Computed values

1. YFeSi (P4/nmm): GGA-PBEsol volume 17.1 Å³ per atom
2. Ti2SiGe (#47), -0.5% biaxial strain in the (001) plane: r²SCAN density of states within about 0.2 eV of the Fermi level 0.529 states/eV per atom
3. Si5C4Ge (R3m): rVV10 (remark: doubtful) density of states within about 0.2 eV of the Fermi level 0.190 states/eV per atom
4. zinc-blende ZnS, -0.8% uniaxial strain along [110]: GW (G₀W₀@PBE) calculated smallest direct gap 3.095 eV [observed: unstrained ZnS (cubic, F-43m): band gap 3.67 eV (298 K)]
5. Ga3AlSb3As (#38): MACE-MPA-0 (machine-learned potential) (remark: without LO-TO splitting) highest zone-center phonon frequency 285 cm⁻¹
6. CrMoO6 (P4mm): SevenNet-l3i5 (machine-learned potential) (remark: doubtful: it relaxed to a cell whose proportions differ from the given one's by over 8%) lowest optical phonon at the zone centre (negative if imaginary) -235.6 cm⁻¹
7. 6H-SiC, started as P63mc (form 1): GGA-PBEsol energy relative to the P3m1 structure -0.37 meV/atom
8. Ba2NiGaF9 (P21): r²SCAN largest spin moment on one atom 1.750 μB